{"compound": "monoclinic Bi₃In₅S₁₂", "space_group": "C2/m, monoclinic", "method": "r²SCAN", "highest phonon frequency ω_max [cm^-1]": 339, "maximum ω_LO(Γ) [cm^-1]": 339, "average phonon frequency [cm^-1]": 174, "θ_D (from mean phonon frequency) [K]": 334, "width of the largest phonon bandgap [cm^-1]": 0, "vibrational energy at 0 K [meV per atom]": 32.3}
{"compound": "CrFeO₄Zn spinel", "space_group": "Imma, orthorhombic", "method": "r2SCAN+U", "highest phonon frequency ω_max [cm^-1]": 676, "average phonon frequency [cm^-1]": 375, "θ_D (from mean phonon frequency) [K]": 719, "width of the largest phonon bandgap [cm^-1]": 0, "vibrational energy at 0 K [meV per atom]": 69.7, "specific heat capacity at constant volume c_V (T = 298 K) [kJ/(kg K)]": 0.553}
{"compound": "cuprorivaite (CaCuO₁₀Si₄)", "method": "r²SCAN", "highest phonon frequency ω_max [cm^-1]": 1293, "average phonon frequency [cm^-1]": 499, "θ_D (from mean phonon frequency) [K]": 958, "width of the largest phonon bandgap [cm^-1]": 174, "vibrational energy at 0 K [meV per atom]": 92.9, "specific heat capacity at constant volume c_V (T = 298 K) [kJ/(kg K)]": 0.684}
{"compound": "orthorhombic HgSe₄Zn₃", "space_group": "Pmn2₁, orthorhombic", "method": "r2SCAN+rVV10", "highest phonon frequency ω_max [cm^-1]": 244, "maximum ω_LO(Γ) [cm^-1]": 244, "average phonon frequency [cm^-1]": 142, "θ_D (from mean phonon frequency) [K]": 272, "width of the largest phonon bandgap [cm^-1]": 0, "vibrational energy at 0 K [meV per atom]": 26.4}
{"compound": "monoclinic B₂CuO₆Sr₂", "space_group": "C2/m, monoclinic", "method": "r²SCAN", "highest phonon frequency ω_max [cm^-1]": 1409, "maximum ω_LO(Γ) [cm^-1]": 1409, "average phonon frequency [cm^-1]": 463, "θ_D (from mean phonon frequency) [K]": 888, "width of the largest phonon bandgap [cm^-1]": 208, "vibrational energy at 0 K [meV per atom]": 86.1}
{"compound": "monoclinic KNbO₈P₂", "space_group": "C2/c, monoclinic", "method": "r²SCAN", "highest phonon frequency ω_max [cm^-1]": 1293, "maximum ω_LO(Γ) [cm^-1]": 1293, "average phonon frequency [cm^-1]": 472, "θ_D (from mean phonon frequency) [K]": 905, "width of the largest phonon bandgap [cm^-1]": 202, "vibrational energy at 0 K [meV per atom]": 87.7}
{"compound": "rhombohedral AcO₁₂Pu₃Tl₂", "space_group": "R3̄m, rhombohedral", "method": "r²SCAN", "highest phonon frequency ω_max [cm^-1]": 821, "average phonon frequency [cm^-1]": 275, "θ_D (from mean phonon frequency) [K]": 527, "width of the largest phonon bandgap [cm^-1]": 80, "vibrational energy at 0 K [meV per atom]": 51.1, "specific heat capacity at constant volume c_V (T = 298 K) [kJ/(kg K)]": 0.239}
{"compound": "YNiB4", "space_group": "I4/mmm", "method": "r²SCAN", "highest phonon frequency ω_max [cm^-1]": 1135, "average phonon frequency [cm^-1]": 485, "θ_D (from mean phonon frequency) [K]": 931, "width of the largest phonon bandgap [cm^-1]": 28, "vibrational energy at 0 K [meV per atom]": 90.3, "specific heat capacity at constant volume c_V (T = 298 K) [kJ/(kg K)]": 0.508}
{"compound": "orthorhombic Bi₃O₇Te", "space_group": "C222₁, orthorhombic", "method": "r²SCAN", "remark": "has imaginary modes; may be too low, without LO-TO splitting", "highest phonon frequency ω_max [cm^-1]": 598}
{"compound": "orthorhombic Gd₂S₃", "space_group": "Pnma, orthorhombic", "method": "r²SCAN", "highest phonon frequency ω_max [cm^-1]": 337, "average phonon frequency [cm^-1]": 181, "θ_D (from mean phonon frequency) [K]": 347, "width of the largest phonon bandgap [cm^-1]": 0, "vibrational energy at 0 K [meV per atom]": 33.6, "specific heat capacity at constant volume c_V (T = 298 K) [kJ/(kg K)]": 0.282}
{"compound": "CaMn2O4-type Mn₃O₄", "method": "r2SCAN+U", "highest phonon frequency ω_max [cm^-1]": 675, "maximum ω_LO(Γ) [cm^-1]": 668, "average phonon frequency [cm^-1]": 339, "θ_D (from mean phonon frequency) [K]": 650, "width of the largest phonon bandgap [cm^-1]": 0, "vibrational energy at 0 K [meV per atom]": 63.0}
{"compound": "hexagonal AgDySn", "space_group": "P6₃mc, hexagonal", "method": "r²SCAN", "highest phonon frequency ω_max [cm^-1]": 171, "average phonon frequency [cm^-1]": 108, "θ_D (from mean phonon frequency) [K]": 208, "width of the largest phonon bandgap [cm^-1]": 0, "vibrational energy at 0 K [meV per atom]": 20.1, "specific heat capacity at constant volume c_V (T = 298 K) [kJ/(kg K)]": 0.188}
{"compound": "monoclinic Ca₅N₆Si₂", "space_group": "C2/m, monoclinic", "method": "r²SCAN", "highest phonon frequency ω_max [cm^-1]": 907, "maximum ω_LO(Γ) [cm^-1]": 907, "average phonon frequency [cm^-1]": 389, "θ_D (from mean phonon frequency) [K]": 746, "width of the largest phonon bandgap [cm^-1]": 33, "vibrational energy at 0 K [meV per atom]": 72.4}
{"compound": "monoclinic O₄PdSe", "space_group": "C2/c, monoclinic", "method": "r²SCAN", "highest phonon frequency ω_max [cm^-1]": 864, "maximum ω_LO(Γ) [cm^-1]": 858, "average phonon frequency [cm^-1]": 390, "θ_D (from mean phonon frequency) [K]": 747, "width of the largest phonon bandgap [cm^-1]": 164, "vibrational energy at 0 K [meV per atom]": 72.5}
{"compound": "rhombohedral As₆Hf₄O₂₄Sr", "space_group": "R3̄, rhombohedral", "method": "r²SCAN", "highest phonon frequency ω_max [cm^-1]": 1034, "maximum ω_LO(Γ) [cm^-1]": 1034, "average phonon frequency [cm^-1]": 397, "θ_D (from mean phonon frequency) [K]": 762, "width of the largest phonon bandgap [cm^-1]": 294, "vibrational energy at 0 K [meV per atom]": 73.8}
{"compound": "orthorhombic AlRbSe₂", "space_group": "Fddd, orthorhombic", "method": "r2SCAN+rVV10", "highest phonon frequency ω_max [cm^-1]": 456, "average phonon frequency [cm^-1]": 160, "θ_D (from mean phonon frequency) [K]": 307, "width of the largest phonon bandgap [cm^-1]": 77, "vibrational energy at 0 K [meV per atom]": 29.8, "specific heat capacity at constant volume c_V (T = 298 K) [kJ/(kg K)]": 0.342}
{"compound": "monoclinic HfMg₂O₄", "space_group": "C2/m, monoclinic", "method": "r²SCAN", "highest phonon frequency ω_max [cm^-1]": 766, "maximum ω_LO(Γ) [cm^-1]": 743, "average phonon frequency [cm^-1]": 382, "θ_D (from mean phonon frequency) [K]": 733, "width of the largest phonon bandgap [cm^-1]": 0, "vibrational energy at 0 K [meV per atom]": 71.1}
{"compound": "monoclinic B₂H₁₁LiN₂", "space_group": "P2₁/c, monoclinic", "method": "r2SCAN+rVV10", "highest phonon frequency ω_max [cm^-1]": 3511, "average phonon frequency [cm^-1]": 1226, "θ_D (from mean phonon frequency) [K]": 2353, "width of the largest phonon bandgap [cm^-1]": 894, "vibrational energy at 0 K [meV per atom]": 228.1, "specific heat capacity at constant volume c_V (T = 298 K) [kJ/(kg K)]": 2.18}
{"compound": "orthorhombic CsMo₂O₈Pr", "space_group": "Pccm, orthorhombic", "method": "r²SCAN", "highest phonon frequency ω_max [cm^-1]": 970}
{"compound": "SrZnAs2O7", "space_group": "P21/c", "method": "r²SCAN", "highest phonon frequency ω_max [cm^-1]": 929, "maximum ω_LO(Γ) [cm^-1]": 929, "average phonon frequency [cm^-1]": 380, "θ_D (from mean phonon frequency) [K]": 730, "width of the largest phonon bandgap [cm^-1]": 169, "vibrational energy at 0 K [meV per atom]": 70.8}
{"compound": "monoclinic AsPtS₄", "space_group": "C2/m, monoclinic", "method": "r2SCAN+rVV10", "highest phonon frequency ω_max [cm^-1]": 352, "average phonon frequency [cm^-1]": 222, "θ_D (from mean phonon frequency) [K]": 425, "width of the largest phonon bandgap [cm^-1]": 0, "vibrational energy at 0 K [meV per atom]": 41.2, "specific heat capacity at constant volume c_V (T = 298 K) [kJ/(kg K)]": 0.338}
{"compound": "KPrSiS4", "space_group": "P21", "method": "r2SCAN+rVV10", "highest phonon frequency ω_max [cm^-1]": 597, "maximum ω_LO(Γ) [cm^-1]": 596, "average phonon frequency [cm^-1]": 224, "θ_D (from mean phonon frequency) [K]": 429, "width of the largest phonon bandgap [cm^-1]": 102, "vibrational energy at 0 K [meV per atom]": 41.6}
{"compound": "trigonal Bi₂In₂Te₅", "space_group": "P3̄m1, trigonal", "method": "r2SCAN+rVV10", "highest phonon frequency ω_max [cm^-1]": 149, "average phonon frequency [cm^-1]": 82, "θ_D (from mean phonon frequency) [K]": 158, "width of the largest phonon bandgap [cm^-1]": 0, "vibrational energy at 0 K [meV per atom]": 15.3, "specific heat capacity at constant volume c_V (T = 298 K) [kJ/(kg K)]": 0.172}
{"compound": "trigonal Ba₃HfO₉Rh₂", "space_group": "P3̄m1, trigonal", "method": "r²SCAN", "remark": "may be too low, without LO-TO splitting", "highest phonon frequency ω_max [cm^-1]": 776}